PBE predicts that the (110) facet of tetragonal MoCu2Al in P4/mmm (thickness t = 5.9 Å) has a surface energy σ of 1.78 J/m^2.

LDA predicts that the (110) facet of tetragonal ordered PbS0.5Se0.5 in P4mm (thickness t = 9.2 Å) (remark: doubtful: it includes the strain energy of another functional's geometry) has a surface energy σ of 0.44 J/m^2.